## H diffusion along the Σ11 (113)[1-10] symmetric tilt grain boundary in fcc Au
DFT (PBEsol) results
remark: the same calculation in r2SCAN missed its lab check
segregation energy relative to the most stable site in bulk Au (negative = favourable): -0.23 eV